Computed values

tetragonal InMg2Pd5Si2 (space group P4/mbm)
functional: r2SCAN
atomic volume: 16.2 Å³ per atom

Ni5Cr(PO4)6 (space group R3)
functional: r2SCAN+U
elastic constant C11: 183 GPa
elastic constant C12: 74.1 GPa
elastic constant C13: 71.8 GPa
elastic constant C33: 190 GPa
elastic constant C44: 43.8 GPa
elastic constant C14: 0.2 GPa

trigonal PtRhSn2 (space group P-3m1)
functional: r2SCAN
width of the hyperbolic region: 0.00 eV
mean imaginary part of the interband dielectric function from 800 to 2500 nm: 14

orthorhombic GeIrLa (space group Pnma)
functional: r2SCAN
ħω_p (intraband, unscreened): 3.24 eV
minimum Drude plasma frequency over polarization directions: 3.06 eV
lowest bulk plasmon energy: 14.66 eV
solar absorptivity of the opaque material: 44 %
visible light transmission (VLT) through a 10 nm film: 31 %
width of the hyperbolic region: 0.00 eV

tetragonal AuNbPd (space group I4mm)
functional: r2SCAN
D(E_F) with spin-orbit interaction: 0.72 per eV per atom

triclinic Li6O7Rh2 (space group P-1)
functional: HSE06
max. abs. magnetic moment per Rh atom (within atomic spheres): 0.55 Bohr magnetons
max. abs. magnetic moment per O atom (within atomic spheres): 0.34 Bohr magnetons

monoclinic CN2OZr4 (space group P2/m)
functional: r2SCAN
occupation n_2p per N atom: 4.1
band center ε_2p − E_F of occupied N states: -5.40 eV

monoclinic In4P6S18 (space group P21/c)
functional: r2SCAN+rVV10
minimum phosphorus–sulfur bond distance d_min: 2.01 Å
minimum indium–sulfur bond distance d_min: 2.57 Å

tetragonal C5H12N8O8 (space group I-4)
functional: r2SCAN+rVV10
valence-band hole effective mass within the ab plane: 4.4 mₑ

Ge4Te3S (space group P2/c)
functional: r2SCAN+rVV10
slope of E_g versus pressure: -81.3 meV/GPa
theoretical hydrostatic deformation potential of the gap (dE_g/dlnV): 2.73 eV
theoretical hydrostatic deformation potential of the lowest direct gap (dE/d ln V): 4.12 eV
bulk modulus: 33.6 GPa

tetragonal B2Fe5Nb3 (space group P4/mbm)
functional: r2SCAN
Fermi-level density of states: 0.33 per eV per atom

monoclinic C8H14N4NiO8 (space group C2/c)
functional: r2SCAN+rVV10
hole effective mass m_h* at 3° from the (100) normal: 7.2 mₑ
hole mass 3° off the c-axis: 15 mₑ
m_h* (∥ b): 28 mₑ

tetragonal As2Sr3 (space group I-42d)
functional: r2SCAN+rVV10
density of states effective mass for electrons: 0.18 mₑ
effective density of states for electrons at T = 300 K: 2e+18 cm⁻³
energy distance from the lowest conduction band to the next: 0.65 eV
hole eff. mass: 0.88 mₑ
hole density-of-states effective mass: 1.3 mₑ
effective DOS N_v (T = 300 K): 3.9e+19 cm⁻³

monoclinic AgAmBr6 (space group C2/m)
functional: r2SCAN+rVV10
hole density-of-states effective mass: 5.3 mₑ
effective DOS N_v (T = 300 K): 3.1e+20 cm⁻³
separation of the two highest valence bands in the VBM spin channel: 0.00 eV

orthorhombic LaNiSn3 (space group Pmn21)
functional: r2SCAN
La 5d PDOS at E_F (states/eV/La atom): 0.30
La 4f PDOS at E_F (states/eV/La atom): 0.090
Ni 3d PDOS at E_F (states/eV/Ni atom): 0.23
Sn 5s PDOS at E_F (states/eV/Sn atom): 0.038
Sn 5p PDOS at E_F (states/eV/Sn atom): 0.22

monoclinic BaCaF7Fe (space group P2/c)
functional: r2SCAN+U
mean atoms-in-molecules (AIM) charge on Ba: 1.76 e
mean atoms-in-molecules (AIM) charge on Ca: 1.70 e
mean atoms-in-molecules (AIM) charge on Fe: 2.12 e
mean atoms-in-molecules (AIM) charge on F: -0.80 e

monoclinic FeLi4O6Pt (space group C2)
functional: r2SCAN+U
occupation n_3d per Fe atom: 5.6
band center ε_3d − E_F of occupied Fe states: -6.13 eV
occupation n_5d per Pt atom: 7.5
band center ε_5d − E_F of occupied Pt states: -4.25 eV
occupation n_2p per O atom: 5.1
band center ε_2p − E_F of occupied O states: -3.24 eV

rhombohedral AgZn17Zr (space group R3m)
functional: r2SCAN
resistivity × MFP, worst axis: 28.9 ×10⁻¹⁶ Ω m²

tetragonal CuMg2Sc3 (space group P4/mmm)
functional: r2SCAN
intraband plasma frequency: 3.82 eV
rms Fermi velocity ⟨v_F²⟩^(1/2): 4.45 ×10⁵ m/s
electrical resistivity times electron MFP: 15.5 ×10⁻¹⁶ Ω m²
lowest free-carrier plasma energy: 3.26 eV
maximum plasma frequency: 4.07 eV
electrical resistivity times electron mean free path (ρ·λ) for transport along the best axis: 14.2 ×10⁻¹⁶ Ω m²

tetragonal Al2Ni3V (space group P4/mmm)
functional: r2SCAN
T_MF: 262 K
paramagnetic Curie temperature θ_p: 262 K
width of the magnon spectrum: 131 meV

monoclinic Ag2Cl8NaTh (space group P2/m)
functional: r2SCAN+rVV10
m_h* (∥ b): 1.0 mₑ
hole effective mass along [101]: 33 mₑ

monoclinic Br6CdCsRu (space group C2)
functional: r2SCAN+rVV10
mean atoms-in-molecules (AIM) charge on Cs: 0.87 e
mean atoms-in-molecules (AIM) charge on Cd: 1.07 e
mean atoms-in-molecules (AIM) charge on Ru: 0.97 e
mean atoms-in-molecules (AIM) charge on Br: -0.49 e

monoclinic Au2Cs4O (space group C2/m)
functional: r2SCAN
theoretical spin-orbit-corrected direct band-gap energy: 1.11 eV

RbAuCl2 (space group R-3m)
functional: r2SCAN+rVV10
minimum gold–chlorine bond distance d_min: 2.27 Å
minimum rubidium–chlorine bond distance d_min: 3.25 Å